DFT results

1. polar orthorhombic HfO2 [Pca2_1], vacancy–Sr defect pair (V_O–Sr_Hf), +1 charge state, spin-1/2, at the O site with 3 Hf neighbors at an average distance of 2.10 Å, near-C1 symmetry: r2SCAN on HSE06 geometries (remark: this charge is never the stable one; the electron may be partly the host's own) spin population summed over all Hf atoms -0.03 electrons, spin population summed over all O atoms 1.02 electrons, spin population summed over all Sr atoms 0.01 electrons